Simulation summary

Rh2CuAl8 [C2/m], Si-on-Al substitution (Si(Al)) (13-fold site), 1 in 24 by HISS => N(E) within ~0.4 eV of EF 0.204 states/eV per atom
TaTi19Rh12 [I4/mmm] by GGA-PBEsol => N(E) within ~0.4 eV of EF 0.876 states/eV per atom
TaZn3 [P6_3/mmc] by DFT-LDA => N(E) within ~0.4 eV of EF 0.376 states/eV per atom
SrAg7Zn5 [C2] by GGA-PBEsol => N(E) within ~0.4 eV of EF 0.340 states/eV per atom
MnNi2Al4 [R-3m], Zn substituting for Ni, 1 in 8 by HISS (remark: doubtful: the cells may be in different spin or electronic states, so their differences needn't come from the stated change) => N(E) within ~0.4 eV of EF 0.205 states/eV per atom, degree of spin polarisation around EF 7.35 %, net spin magnetization integrated over the cell 12.39 Bohr magnetons
Ti2Pd2InGa [P-6m2] by GGA-PBEsol => N(E) within ~0.4 eV of EF 0.723 states/eV per atom
Hf2TaGe6 [C222] by HSE => N(E) within ~0.4 eV of EF 0.241 states/eV per atom
A15 Ta3Au [Pm-3n], Zr-on-Au substitution (Zr(Au)), 1 in 8 by r²SCAN => N(E) within ~0.4 eV of EF 0.995 states/eV per atom
TiPtGa [P6_3/mmc] by GGA-PBEsol => N(E) within ~0.4 eV of EF 0.649 states/eV per atom
HfWSi [Pnma], Ta substituting for Hf, 1 in 8 by AM05 => N(E) within ~0.4 eV of EF 0.441 states/eV per atom
BaAuIn3 [I4mm] by HSE => N(E) within ~0.4 eV of EF 0.361 states/eV per atom
L12 CrPt3 [Pm-3m], Au substituting for Cr, 12.5% Au by r²SCAN => N(E) within ~0.4 eV of EF 1.092 states/eV per atom, degree of spin polarisation around EF 42.94 %, net spin magnetization integrated over the cell 20.52 Bohr magnetons, largest on-site spin moment 3.216 Bohr magnetons
La2ZrRuAs2O2 [P-4m2] by r2SCAN+rVV10 => N(E) within ~0.4 eV of EF 0.269 states/eV per atom
Sn4SiGe3 [Pmm2] by TM => N(E) within ~0.4 eV of EF 0.132 states/eV per atom
TiCr2O6 [P-31m] by GGA-PBEsol => N(E) within ~0.4 eV of EF 0.431 states/eV per atom, degree of spin polarisation around EF 98.93 %, largest on-site spin moment 1.908 Bohr magnetons
Ba4Ca8Al3Pb [Cm] by r²SCAN => N(E) within ~0.4 eV of EF 0.802 states/eV per atom, energy relative to the composition-weighted average of BaCa2Al and BaCa2Pb in their Cmcm forms 1.416 meV per atom